Within r2SCAN+rVV10, Cs3LiAuI5 (space group No. 8) is found to have an energy of formation of -1.32 eV/atom.

LuTiNbO6 (space group Cm) was studied in HSE06 hybrid DFT, where its energy of formation equals -3.22 eV/atom.

Within r2SCAN+rVV10, Sc2SbO2 (space group I4/mmm) is found to have a volume of 16.4 Å³/atom.

Within r2SCAN+rVV10, LaRh2Si2 (space group No. 139) is found to have a volume of 17.4 Å³/atom.